First-principles data

triclinic GeSiN₂O (space group P1, triclinic), P1 order with 71% unlike pairs
functional: MACE-MPA-0 (machine-learned potential)
energy relative to the Cm order: -3.807 meV/atom

AlGa3As2Sb2 (space group P1), P1 order with 42% unlike pairs
functional: HSE06
remark: doubtful: it includes the strain energy of another functional's geometry
energy relative to the Cm order: -19.12 meV/atom

triclinic Ge₂BiSbTe₅ (space group P1, triclinic), P1 order with 33% unlike pairs
functional: HSE06
remark: doubtful: it includes the strain energy of another functional's geometry
energy relative to the Cm order: -5.420 meV/atom

monoclinic Al₂PAs (space group Pm, monoclinic)
functional: HSEsol
remark: doubtful: it includes the strain energy of another functional's geometry
energy relative to the Cm order: 2.131 meV/atom